Computed values

With HSE06 on r²SCAN geometries, we obtain for an O atom (bonded to 1 In, 1 Ga and 2 Zn; 3.11 Å from the defect) at an O vacancy holding one H (charge -1; as H on metal; the missing O was bonded to 2 In and 2 Zn; nearest metals Zn at 2.0 Å, In at 2.1 Å, In at 2.3 Å, Zn at 2.4 Å and Ga at 2.7 Å) in a-InGaZnO (In:Ga:Zn = 2:1:2) (remark: such values missed their lab check; a learned potential made the glass; it may ionize in a larger cell; metals trap two of the electrons, and in HSE06 such forms are almost never as stable as charge +1) a quadrupole coupling C_Q of ¹⁷O of 2.05 MHz.
With RPBE, we obtain for a complex of an interstitial hydrogen atom and phosphorus at the sulfur position (H_i–P_S) in 2H-moly disulfide (2H polytype, at the measured lattice, charge 0, C3v symmetry, local vibrational mode: the highest of 2, mainly a stretch of P-H) a harmonic wavenumber of 2419 cm-1.
Calculations on the reaction Mo(C6H6)2 → C12H11Mo* + H* (by C-H scission) on bare Mo(110) slab (1.12 nm² supercell) with RPBE//r²SCAN+rVV10 (remark: not checked against measurements; a structure isn't fully relaxed) yield a reaction energy (from the separated reactants to the adsorbed products, with the surface annealed) of -1.33 eV.
Calculations on Ge2H6 adsorbed on bare Si0.5Ge0.5(100), with buckled dimers (p(2×2)) (1.22 nm² cell) with HSE06-D3(BJ)//r²SCAN+rVV10 (remark: not checked against measurements; one random arrangement of the alloy) yield a molecular adsorption energy (negative if bound) of -0.90 eV.
With transition-state theory on r²SCAN+rVV10, we obtain for the reaction Ru(chd)(CO)3 → Ru(chd)(CO)2* + CO (Ru(chd)(CO)3 = tricarbonyl(1,3-cyclohexadiene)ruthenium) on a-HfO2 with a surface OH coverage of 6.7 per nm² (lateral cell area 1.19 nm², under 10 Pa of gas) (remark: this method missed its lab check on sticking probabilities; one patch of a glass that a learned potential made) a Arrhenius activation energy of the reaction from the adsorbed state (250 °C) of 1.42 eV, a log10 of the prefactor of the reaction from the adsorbed state in s⁻¹ (250 °C) of 12.8, a log10 of the rate constant of the reaction from the adsorbed state in s⁻¹ (250 °C) of -0.9, a log10 of the reverse rate constant in s⁻¹ (250 °C) of 10.4 and a log10 of the reaction probability per collision (250 °C) of -9.7.
With r²SCAN+rVV10, we obtain for an antiparallel bilayer of PtS2 in AbC AcB stacking (sites lettered from the bottom, anions in capitals, in an applied vertical field D/ε0, positive upward, atoms held fixed, steps are vacuum above minus below, without the applied field's own drop) (remark: not checked against measurements) an electrostatic potential step at 2 V/nm of 1919.0 mV.
Calculations on gaseous TaHCl⁻ (triplet, anion of: chlorohydridotantalum) with ωB97X-D3(BJ) (remark: a ground state's spin is unsure) yield a Hirshfeld charge on the Ta atom of -0.36 e, a Hirshfeld charge on the H atom of -0.25 e, a Hirshfeld charge on the Cl atom of -0.38 e, a Hirshfeld spin population on the Ta atom of 1.95, a Hirshfeld spin population on the H atom of 0.01 and a Hirshfeld spin population on the Cl atom of 0.03.
Calculations on a complex of carbon at the silicon position and carbon at the silicon position (C_Si–C_Si) in β-trisilicon tetranitride (P63/m, No. 176) (charge -1, spin 1/2, about C1 symmetry, nucleus: Si with 4 N at 1.72 to 1.74 Å, 2.58 Å from the atom with the most spin) with HSE06 hybrid DFT (remark: this charge is never the stable one; the isotropic part lacks core polarization) yield an isotropic ²⁹Si hyperfine coupling a of -81.0 MHz and an axial ²⁹Si hyperfine coupling b (A∥ = a + 2b) of -4.39 MHz.
Calculations on interstitial O in amorphous InGaZnO4 of low density (5.24 g/cm³) (at a site where it rests at charge 0 as a peroxide ion, with O bonded to Ga at 1.89 Å, Zn at 2.11 Å, and O bonded to Ga at 1.93 Å, Zn at 2.18 Å) with HSE06 (relaxed in HSE06) (remark: a learned potential made the glass; not checked against measurements, and a related check on crystals missed; the RPA puts such levels lower in energy; one site in one model) yield a transition level below conduction band (0/-2) of 1.13 eV.
With harmonic transition-state theory on rev-vdW-DF2, we obtain for the reaction WCp2* → W(Cp)* + (Cp)* on W(110) (remark: this method missed its lab check on barriers) a log10 of the forward rate constant in s⁻¹ (200 °C) of 2.9, a log10 of the forward rate constant in s⁻¹ (300 °C) of 4.7, a log10 of the forward rate constant in s⁻¹ (400 °C) of 6.0 and a log10 of the backward rate constant in s⁻¹ (300 °C, per site at unit coverages) of 5.7.
Calculations on germanium at the aluminum position (Ge_Al) in NiAl (nickel monoaluminide) (Pm-3m, No. 221) with DFT (PBEsol) (remark: not checked against measurements) yield a formation energy relative to that of Ge's most stable site (extreme Ni-rich limit, where a native defect costs no energy) of 0.00 eV, a formation energy relative to that of Ge's most stable site (extreme Al-rich limit, where a native defect costs no energy) of 0.00 eV and a formation energy relative to that of Ge's most stable site (chemical potentials midway between their two extremes) of 0.00 eV.
Calculations on O vacancy in amorphous In–Ga–Zn–O with a cation ratio In:Ga:Zn of 2:1:3 (simulation cell of 162 atoms, sample ID 5, Fermi level at the conduction band bottom, energies vs. ½O2) with HISS (remark: a learned potential made the glass; not checked against measurements) yield a lowest formation energy plus long-range migration barrier (charge +2) of 4.04 eV.
With RPBE//r²SCAN+rVV10, we obtain for the removal of one surface atom as SiH4(g) on Si(100)-p(2×2) + 13.5 H/nm², adsorbed on the bare buckled-dimer surface (1.18 nm² surface cell) (remark: not checked against measurements; a rebuilt layer, which a real surface needn't reach; an upper bound) a removal energy (at the easiest site found, with any ligands taken from the surface) of -0.32 eV.
With optB88-vdW//rev-vdW-DF2, we obtain for SiH* dissociation to H* and Si* on the Cu(111) surface (remark: not checked against measurements) a reaction energy (each species adsorbed separately) of 0.23 eV.
With RPBE on rev-vdW-DF2 geometries, we obtain for Ag adatom on free-standing 1H-TaS2 monolayer with a Ta monovacancy (remark: the same calculation in r2SCAN+rVV10 missed its lab check) a binding energy (at its deepest site, against the free atom, positive if bound) of 2.81 eV, an energy relative to the free atom (at the transition state for passing through) of -1.85 eV, an energy relative to an adatom on the pristine sheet (at its deepest site) of -1.45 eV and an energy relative to an adatom on the pristine sheet (at the transition state for passing through) of -0.49 eV.
With HSE06 hybrid DFT, we obtain for nitrogen at the oxygen position (N_O) in monoclinic gallium sesquioxide (on O bonded to 3 Ga at 1.87 Å on average, magnetization 1 μB per cell at charge +2 and 0 μB per cell at charge +1, not the lowest-energy form at charge +2) (remark: one charge would lose its carrier to a band; such values missed their lab check) an effective phonon energy (charge +2, along the +2/+1 configuration coordinate) of 29 meV, a relaxation energy (charge +1, from the geometry of charge +2) of 1.36 eV, a Huang Rhys factor (charge +1, from the geometry of charge +2) of 33, an effective phonon energy (charge +1, along the +2/+1 configuration coordinate) of 36 meV and an emission width at 0 K (electron capture at charge +2) of 0.59 eV.